Calculated properties

Calculations on a Br atom (bonded to 2 Hf of the surface) of reacted SiBr4 (split into Br3Si (on Hf and O) and Br (on Hf)) on pristine (-111) facet of m-HfO2 (areal coverage of 0.76 per square nanometer) with HSE06 ΔSCF on r2SCAN+rVV10 geometries (remark: its lab check passed, but had no case like this; other products may be lower) yield a binding energy E_b of the bromine 3d5/2 level with respect to the vacuum level of the surface without adsorbates (calibrated to one measured line) of 73.55 eV.
Calculations on a Ti–Zn defect pair (Ti_Al–Zn_Al) in w-aluminum nitride (ground-state structure at each charge state q) with HSE06 hybrid DFT (remark: not checked against measurements) yield a formation energy change ΔE_form at the VBM for defect charge +1 and a -1.5% hydrostatic change in cell volume of 134 meV, a formation energy change ΔE_form at the VBM for defect charge +1 and a +1.5% hydrostatic change in cell volume of -133 meV, a strain-induced shift in formation energy under -2% in-plane biaxial strain on (001), q = +1, E_F = E_VBM of 247 meV, a strain-induced shift in formation energy under +2% in-plane biaxial strain on (001), q = +1, E_F = E_VBM of -244 meV, a ΔE_form (-1% strain, uniaxial stress ∥ [100], q = +1, E_F at VBM, most stable orientation) of 36 meV and a ΔE_form (+1% strain, uniaxial stress ∥ [100], q = +1, E_F at VBM, most stable orientation) of -46 meV.
With r2SCAN with semicore states, we obtain for a Zn atom (bonded to 4 O at 1.91 to 2.26 Å) in non-crystalline Ga-Zn oxide of metal composition Ga:Zn = 1:2 (sample 5, generated by quenching, no defect introduced) (remark: such values missed their lab check; a learned potential made the glass) a ⁶⁷Zn NQCC (C_Q) of 34.4 MHz.
With r2SCAN meta-GGA, we obtain for a V_O–Al complex (2 Al in place of 2 Hf adjacent to the vacancy) near the HfO2/In2O3 interface (both amorphous) (at a depth of 2.0 Å in amorphous HfO2 from interface 1) (remark: one site in one model; a metastable level in HSE06; a nearby site is lower; a lower state of another sort isn't counted; includes a wider rearrangement of the stack; the same calculation in HSE06 missed its lab check) a Fermi level above the amorphous In2O3 VBM at which charge states +1 and 0 have equal formation energy of 0.63 eV.
Calculations on a substitutional Os impurity at the Ga site in cubic gallium phosphide (spin state with total moment 1 μB for defect charge 0 and 2 μB for defect charge -1) with r2SCAN meta-GGA (remark: the spin is unsure; from an extrapolated curve; such barriers missed their lab check, and real ones can be far lower) yield a classical barrier to electron trapping by the defect in charge state 0, from configuration-coordinate curves of 0.27 eV and a classical activation energy for hole capture at charge -1, from the CC diagram of 2.12 eV.
With PBEsol ΔSCF on r2SCAN+rVV10 geometries, we obtain for an F atom (bonded to 3 La of the surface; F-surface La 2.38 to 2.65 Å) of reacted hexafluorobutadiene (split into 3 × F (on La) and C4F3 (on La and O)) on hexagonal La2O3 with a bare (0001) surface (areal coverage of 0.83 per square nanometer) (remark: its lab check passed, but had no case like this; other products may be lower; a little less sure, as it converged slowly) a binding energy E_b of the fluorine 1s level with respect to the vacuum level of the surface without adsorbates (calibrated to one measured line) of 688.89 eV.
Calculations on a substitutional Cr impurity at the Ti site in anatase titanium dioxide (I4_1/amd, no. 141) (spin state with total moment 2 μB for defect charge 0 and 3 μB for defect charge -1) with HSE06 hybrid DFT yield a ΔQ in the one-dimensional configuration coordinate diagram (0/-1) of 1.77 amu^½ Å and a maximum atomic displacement between charge states 0 and -1 of 0.13 Å.
With PW6B95-D3(BJ)//ωB97X-D3(BJ), we obtain for the metathesis reaction ScCl3 + Ga(CH3)3 → Sc(CH3)Cl2 + Ga(CH3)2Cl in the gas phase (remark: not checked against measurements) a molar reaction enthalpy Δ_rH at T = 298 K of 65.6 kJ mol⁻¹.
Calculations on adsorbed WF6 on a bare α-Al2O3 (1-102) surface (molecularly adsorbed at 0.82 per nm²) with r2SCAN+rVV10 (remark: partly dissociated, with a bond stretched by over 18%; a bond of the surface opens) yield a substrate deformation energy E_def,sub of 2.55 eV, an energy cost of distorting the adsorbate from its free geometry to its adsorbed geometry of 5.36 eV, an interaction energy of the deformed adsorbate and surface of -11.30 eV and a non-local van der Waals contribution to the adsorption energy of -0.49 eV.
Calculations on RuCl2(CO)3 on B-precovered Ru(0001) (23.9 B/nm²) (slab area 1.59 × 10⁻¹⁴ cm² per cell) with r2SCAN+rVV10//rev-vdW-DF2 (remark: the same calculation in rev-vdW-DF2 missed its lab check on clean surfaces; an adsorbed state may be short-lived; it may split as it lands; the search may have missed a lower arrangement of the layer; the clean surface's cell may differ in width) yield a ΔE_ads relative to the clean surface (positive = weaker adsorption) of 2.44 eV.
Calculations on a W atom (in Cl4W; bonded to 4 Cl, and to 5 Ti of the surface) of the adsorbed product of the step WCl5 → WCl4* + Cl* on bare Ti(0001) (coverage 0.84 per nm²) with RPBE ΔSCF on r2SCAN+rVV10 geometries (remark: its lab check passed, but had no case like this; its calibration, in a metal, may not carry over; the product may have lower forms; less sure for a transition metal in a compound) yield a binding energy of the W 4f7/2 photoemission line (zero at the Fermi level, calibrated using one measured line) of 31.25 eV.
Calculations on the reaction CH3C(CH2)CH2* → CH2CCH2* + CH3* on Al/Cu-terminated η2-CuAl(001) (axes b < c < a) with rev-vdW-DF2 (remark: this method missed its lab check) yield an E_TS − E_IS, with the adsorbed reactant as initial state of 1.81 eV.
Calculations on HCHO adsorbed on Mo(110) with a precoverage of 4.5 N(CH3)2 nm⁻² (slab area 1.12 × 10⁻¹⁴ cm² per cell) with r2SCAN+rVV10//rev-vdW-DF2 (remark: the same calculation in rev-vdW-DF2 missed its lab check on clean surfaces; the layer rearranges into a higher form than its reference, and a lower one may exist) yield an E_ads (negative if bound) of -2.14 eV and a ΔE_ads relative to the clean surface (positive = weaker adsorption) of 0.54 eV.
Calculations on the etch step (*Ge)GeH2(OH) + HCl(g) → *GeH + GeH2Cl(OH)(g) (HCl breaking the last Ge-Ge back bond) on Ge(111), with one H on each top Ge atom (1.25 nm² cell) with HSE06-D3(BJ)//r2SCAN+rVV10 (remark: r2SCAN+rVV10 missed its lab check on barriers) yield a forward barrier from the adsorbed state of 1.69 eV, an E_TS (relative to separated reactants) of 1.26 eV and a ΔE‡_rev (adsorbed products → TS) of 1.62 eV.
With r2SCAN+rVV10//rev-vdW-DF2, we obtain for SiH2Cl2(ads) → SiH2Cl(ads) + Cl(ads) on NiSi2(111) (Si termination, Ni precoverage 15.6 nm⁻²) (slab area 1.15 × 10⁻¹⁴ cm² per cell) (remark: not checked against measurements; an adsorbed state may be short-lived; it may split as it lands) a ΔE_r (each adsorbed species calculated separately) of -0.27 eV.
Calculations on the reaction RhCp(CO)2* → Rh(CO)2* + (Cp)* on Rh(211) precovered with 7.9 O per nm² (slab area 1.78 × 10⁻¹⁴ cm² per cell) with harmonic transition-state theory on r2SCAN+rVV10//rev-vdW-DF2 (remark: the same calculation in rev-vdW-DF2 missed its lab check on clean surfaces' barriers; the layer rearranges into a higher form than its reference, and a lower one may exist; an adsorbate's ring lies on the surface, and has nearly left its metal; the slab's lower magnetic state isn't used; may be too fast, as any rise to the separated fragments isn't counted) yield a log10 of the forward rate coefficient in s⁻¹ at 200 °C of 5.5, a log10 of the forward rate coefficient in s⁻¹ at 300 °C of 6.9 and a log10 of the forward rate coefficient in s⁻¹ at 400 °C of 7.8.
Calculations on an H atom (of a hydroxyl; nearest O at 1.033 and 1.47 Å; its O has Zn at 1.99 Å (which has 4 O), Zn at 1.99 Å (4 O), Zn at 1.99 Å (4 O)) at interstitial H (charge +1; as a hydroxyl; nearest metals Zn at 2.4 Å, Zn at 2.4 Å, Zn at 2.5 Å, Zn at 2.5 Å and In at 3.0 Å) in non-crystalline In-Zn oxide of metal composition In:Zn = 1:3 with HSE06 on r2SCAN geometries (remark: such values missed their lab check, which had only other elements; a learned potential made the glass; includes a lasting rearrangement of the glass) yield a quadrupolar coupling C_Q(²H) of 0.126 MHz and an electric-field-gradient (EFG) asymmetry η of 0.12.
Calculations on aqueous-phase scission of the Si-N linkage of the cluster SiF3-N(SiH3)2 (model for Si3N4) by AcOH (explicit solvation by 3 further H2O, 1 mol dm⁻³ etchant, by an associative mechanism) with PBE0-D3(BJ)/SMD//B3LYP-D4 (remark: this method missed its lab check; the change with temperature is unreliable; another of the molecules may react from a side branch more easily; ωB97M-V's Si-N barriers are far below those from measured etch rates) yield a log10(k_Eyring/s⁻¹) per bond at 80 °C with 1 mol/L etchant of 4.5.
Calculations on a Zn atom (bonded to 5 O; 2.64 Å from the defect) at interstitial H (charge +1; as a hydroxyl; nearest metals Ga at 2.3 Å, Ga at 2.4 Å, Zn at 2.5 Å, Zn at 2.6 Å and Ga at 3.1 Å) in non-crystalline In–Ga–Zn oxide with [In]:[Ga]:[Zn] = 1:4:1 with HSE06 on r2SCAN geometries (remark: such values missed their lab check; a learned potential made the glass) yield a ⁶⁷Zn NQCC (C_Q) of 10.2 MHz.
With RPBE on r2SCAN geometries, we obtain for one impact of a neutral 50 eV Ar atom on β-Si3N4(0001) with 6.0 NH2 and 6.0 NH per nm², after 6.0 exchanges per nm² of NH2 for Cl (incident along the normal, on a line that passes 0.08 Å from H 0.7 Å above the top and 0.49 Å from N 0.1 Å below the top, slab at 0 K, at the moment of the greatest force on the projectile) (remark: not checked against measurements; one trajectory, not a mean) a relative potential energy (reference: substrate at rest, projectile far from the surface) of 18.73 eV.
With r2SCAN meta-GGA, we obtain for a Ga atom (bonded to 5 O; 2.64 Å from the defect) at an O vacancy holding two H (charge +2; as one H on metal and a hydroxyl; the missing O was bonded to 2 In and 2 Ga; nearest metals Ga at 1.9 Å, Ga at 2.4 Å, In at 2.5 Å, In at 3.0 Å and In at 3.4 Å) in non-crystalline In–Ga–Zn oxide with [In]:[Ga]:[Zn] = 2:3:1 (remark: not checked against measurements; a learned potential made the glass; without the cell's charged background, about 0.2 eV higher per unit of positive charge; with the core hole its sign may differ) a Ga 1s binding energy shift in the initial-state approximation, relative to the Ga mean in the pristine film of 0.52 eV and a change in the atom's initial-state Ga 1s binding energy on introducing the defect of 0.24 eV.
With r2SCAN on HSE06 geometries, we obtain for Mg on Si's site next to S on O's site in alpha-quartz SiO2 (P3221) (charge +1, spin 1/2, about C1 symmetry, nucleus: S with 1 O at 1.59 Å and 1 Si at 2.32 Å, part of the defect and with the most spin) (remark: this charge is never the stable one; the isotropic part lacks core polarization) an isotropic ³³S hyperfine constant of 86.8 MHz and a ³³S axial hyperfine coupling constant b (where A∥ = a + 2b) of 73.7 MHz.
With optB86b-vdW, we obtain for a van der Waals heterostructure of monolayer SnSe2 on polar monolayer Ga2Se3 (α-In2Se3 structure) (1×1 overlayer on a 1×1 polar substrate strained to fit, tetrahedral side up, substrate P↑ (toward SnSe2)) (remark: not checked against measurements; rough, as the gap is nearly or fully closed) a V(top vacuum) − V(bottom vacuum) of 0.796 V.
With r2SCAN+rVV10//rev-vdW-DF2, we obtain for the reaction NiCp2* → Ni(cyclo[CCHCHCHCH])(Cp)* + H* on Ni/Si-terminated NiSi(111) precovered with 5.2 Cl per nm² (slab area 1.54 × 10⁻¹⁴ cm² per cell) (remark: the same calculation in rev-vdW-DF2 missed its lab check on clean surfaces' barriers; the layer rearranges into a higher form than its reference, and a lower one may exist; the search may have missed a lower arrangement of the layer; any barrier to entering the layer is left out) a transition-state energy referenced to the vapour-phase reactant of 0.13 eV.
Calculations on a Si dangling bond (backed by two Si and one O) with added CH3 near the interface of HfO2/SiO2 on Si(001) (0.5 Å into the Si from interface 4, the lower (001) face of Si against SiO2) with HSE06 hybrid DFT (remark: one site in one model; the site was built around H, so may be tight; a lower structure may be missing; its depth differs with its charge; not checked against measurements) yield a passivation reaction energy (negative if exothermic) exchanging atoms with graphite and H2 molecules (Fermi level at mid-gap of Si) of -2.33 eV and an energy of the passivation reaction consuming CH4 and liberating 1/2 H2, for a Fermi level in the middle of the Si gap (negative values exothermic) of -0.96 eV.
Calculations on Ba-doped polar orthorhombic Hf0.5Zr0.5O2 (Pca2₁) with Ba on 6.25% of cation sites and charge-compensating vacancies on 3.12% of O sites (film orientation (001), biaxial strain +2%, one Hf15Zr15Ba2O62 SQS, switching path: uniform, via Pbcm, oxygen through the cation planes) with r2SCAN meta-GGA (remark: the same calculation in r2SCAN+rVV10 missed its lab check; real films switch at far lower fields) yield an intrinsic E_c from the steepest slope of the path (forward) of 16.9 MV/cm and a theoretical intrinsic coercivity from the steepest slope of the polarization-reversal path, backward of 17.1 MV/cm.
With r2SCAN meta-GGA, we obtain for titanium aluminide (P4/mmm, no. 123) (L1₀, uniaxial tension along [100], other stresses relaxed) (remark: run without spin, though a magnetic state lies lower at the highest stress) an interatomic distance for the most elongated Ti–Ti neighbor pair under 0% tensile strain of 2.811 Å, an interatomic distance for the most elongated Ti–Ti neighbor pair under 1% tensile strain of 2.821 Å, an interatomic distance for the most elongated Ti–Ti neighbor pair under 2.5% tensile strain of 2.836 Å, an interatomic distance for the most elongated Ti–Ti neighbor pair under 5% tensile strain of 2.861 Å, an interatomic distance for the most elongated Ti–Ti neighbor pair under 7.5% tensile strain of 2.887 Å and an interatomic distance for the most elongated Ti–Ti neighbor pair under 10% tensile strain of 2.929 Å.
With RPBE on r2SCAN geometries, we obtain for Ta-site Ge in amorphous Ta50Si20N30 (site-averaged) (remark: not checked against measurements; a learned potential made the glass) a substitution energy with bulk Ge and bulk Ta as reference states of 1.96 eV.
With HSE06 hybrid DFT, we obtain for C on Si's site with added H near the interface of nitrided SiO2 on 4H-SiC(11-20) (0.9 Å into the 4H-SiC from interface 1) (remark: one site in one model; the passivant doesn't stay bonded at the defect; not checked against measurements) an energy change on passivation with the atomic chemical potential set by H2 molecules and the Fermi level at the center of the 4H-SiC bandgap (negative if energy is released) of -1.05 eV.
With r2SCAN meta-GGA, we obtain for Al substituting for Ti at the Σ5 (210)[001] symmetric tilt boundary in rocksalt TiN (areal solute density 1/0.80 nm⁻²) (remark: not checked against measurements) a change in ideal work of separation per segregant atom, Rice-Wang thermodynamic model, segregant at its most favourable site on either fracture surface (negative if embrittling) of 0.03 eV, a W_sep(segregated) − W_sep(clean), solute at the lowest-energy site on either fracture surface of 0.01 J/m² and a solute segregation energy to the free surface of TiN, substitutional bulk reference, most favourable site on either fracture surface (negative favours segregation) of -0.01 eV.
Calculations on thermal ALD of TaN on N-terminated ε-TaN(10-11) from TaI5, then NH3, then H2 (doses: 10 Pa for 2 s then 100 Pa for 10 s then 100 Pa for 10 s, with 5 s purges) with a mean-field microkinetic model on r2SCAN+rVV10//rev-vdW-DF2 (worse than guessing on published processes) (remark: this model missed its lab check; the model lacks some of a nitride's states, so a lack of growth may be false; no growth of TaN; that may be false, as this functional puts deposition too far uphill) yield a net N atom uptake per ALD cycle at 100 °C of 0.033 atoms/nm², a net Ta atom uptake per ALD cycle at 100 °C of 0.00 atoms/nm², a net N atom uptake per ALD cycle at 200 °C of 0.00 atoms/nm², a net Ta atom uptake per ALD cycle at 200 °C of 0.00 atoms/nm², a net N atom uptake per ALD cycle at 300 °C of 0.0066 atoms/nm² and a net Ta atom uptake per ALD cycle at 300 °C of 0.00 atoms/nm².
With TASK on r2SCAN geometries, we obtain for GaSb (F-43m) at 6.25% Sn occupancy of the Ga site (1.1×10²¹ Sn atoms per cm³) (without spin-orbit coupling, r2SCAN+rVV10 cell size and shape kept as before doping, periodically spaced neutral dopants) (remark: not checked against measurements) an energy shift of the top of the valence band on doping, with the cores of the host atoms lined up of -0.059 eV, a spectral weight retained by the valence band edge of 99 %, a Sn character at the top of the valence band of 1.5 %, a CBM shift upon doping, with host-core alignment of -0.110 eV, a spectral weight retained by the conduction band edge of 94 % and a tin character of the conduction band edge of 5.3 %.